We ran ωB97M-V/SMD//B3LYP-D4 with 12 explicit outer waters plus a DLPNO-CCSD(T) correction found without them on C7H6N2(aq) ⇌ H⁺(aq) + C7H5N2⁻(aq) (ligand, in any protonation state: benzimidazole) (remark: the method's mean absolute error on like measurements is 1.0 log units) and found that its acidity constant pK_a at 25 °C is 12.4. When a pair of neutral Ne and Pb atoms in vacuum (lowest-lying state found, measured from the free-atom dissociation limit) is calculated with scalar-relativistic Hartree-Fock (remark: not checked against measurements; lacks spin-orbit coupling, which matters here), the interaction energy ΔE_int at 1.5 Å is 12.59 eV, the interaction energy ΔE_int at 1.6 Å is 8.387 eV, the interaction energy ΔE_int at 1.8 Å is 3.851 eV, the interaction energy ΔE_int at 2 Å is 1.834 eV, the interaction energy ΔE_int at 2.2 Å is 0.895 eV and the interaction energy ΔE_int at 2.4 Å is 0.442 eV. When the reaction MgCl2(NH3)2* + 2 H* (on O) → Mg vacancy holding 2 H + MgCl2(NH3)2(g) at a top Mg atom (originally bonded to 5 O) on pristine MgO(100) surface (1.41 nm^2 surface supercell) is calculated with HSE06-D3(BJ)//r2SCAN+rVV10 (remark: not checked against measurements; a state may be metastable), the E_des(etch product) is 2.81 eV. We ran rev-vdW-DF2//r2SCAN+rVV10 on the etch step (*O)3Hf(OH) + HF(g) → (*O)3HfF + H2O(g) (HF replacing OH; Hf in place of the reacting Si atom) on α-cristobalite SiO2(101) surface with 4.9 single silanols/nm² (supercell cross-section 1.63 nm²) (remark: r2SCAN+rVV10 missed its lab check on barriers; a barrierless path may exist; a higher saddle may lie on the way; the saddle covers only a later part of the step; the saddle covers only part of the step) and found that its reverse barrier height measured from the adsorbed product state is 0.07 eV. When nitrogen vacancy (V_N) in the vicinity of the SiO2/GaN(1-100) interface (interface 2, 1.8 Å into GaN, 4×Ga coordination) is calculated with TASK (remark: one site in one model; one charge is only metastable; the defect moves or rebonds away from this site; a charge may be bound only by the small cell; the same calculation in HSE06 missed its lab check), the (+3/+2) charge transition level above the VBM of GaN is -1.38 eV. When the band of the N-H stretch of NH bonded to Al and Mo (one mode per cell) at the reacting site after the step N-H* + MoO2Cl2 → N-MoO2Cl* + HCl on (10-10) face of AlN whose topmost Al atoms each carry one NH2 and whose topmost N atoms each carry one H (supercell cross-section 0.9 nm²) is calculated with DFT (PBEsol) (remark: the product may have lower forms), the d_avg of the bonds involved in the stretching mode is 1.034 Å. When a pair of neutral Rb and Y atoms in vacuum (collision: head-on, energy: CM frame, electronic state: lowest found) is calculated with scalar-relativistic Hartree-Fock (remark: not checked against measurements), the minimum interatomic separation R_min in a collision at 1 eV is 2.827 Å, the minimum interatomic separation R_min in a collision at 3 eV is 2.387 Å, the minimum interatomic separation R_min in a collision at 10 eV is 1.942 Å, the minimum interatomic separation R_min in a collision at 30 eV is 1.571 Å, the minimum interatomic separation R_min in a collision at 100 eV is 1.206 Å and the minimum interatomic separation R_min in a collision at 300 eV is 0.907 Å. We ran DD-PBE0 on self-trapped holes (a peroxide at charge +2) in amorphous In-Ga-Zn oxide (In:Ga:Zn = 3:1:2) (on atoms within a few Å of an O site at the top of the valence band, originally bonded to Zn at 1.95 Å, Zn at 2.00 Å, In at 2.08 Å, Zn at 2.39 Å) (remark: a learned potential made the glass; not checked against measurements, and a related check on crystals missed; one site in one model) and found that its transition level (+2/0) below Ec is 1.32 eV and its transition level (+2/0) above Ev is 1.54 eV. We ran rev-vdW-DF2 on atomic H on the ferromagnetic Ni(111) surface (2.1 × 10¹⁴ H atoms/cm², lowest-energy position) and found that its perpendicular height of hydrogen measured from the outermost atoms of the clean surface is 0.95 Å, its shortest H–Ni distance is 1.70 Å, its Bader charge on H is -0.22 e and its change in the slab's magnetic moment is -0.4 μB. We ran transition-state theory on optB88-vdW//r2SCAN+rVV10 on RuO4 adsorbed on a full inhibitor layer of (dimethylamino)dimethyl(octyl)silane (bound by SiMe2(nOct)(NMe2) → SiC12H28N* + ½ H2; 1.3 per nm²), less one molecule per cell, on bare copper(111) (in-plane cell area 1.48 nm², pressure of the gas 10 Pa) (remark: not checked against measurements; with estimated vibrations) and found that its common logarithm of the fraction of sites occupied by the intact molecule at equilibrium at 250 °C, disregarding reactions is 0.0. We ran HSE06 hybrid DFT on an interstitial H defect in the near-interface region of model 2 of the SiO2/Si(001) stack (1.9 Å into Si, measured from interface 2, 2 Si bonds (q = +1), 1 Si bonds (q = -1)) (remark: one site in one model; this method missed its lab check) and found that its a_iso (29Si, atom with the most spin, q = 0) is -223.7 MHz. When Y (single atom) / free-standing pristine 1L 1T-PtSe2 is calculated with HSE06+rVV10 on r2SCAN+rVV10 geometries (remark: the same calculation in r2SCAN+rVV10 missed its lab check; may not be converged), the saddle-point energy for passing through, measured from the free-atom limit is -3.69 eV.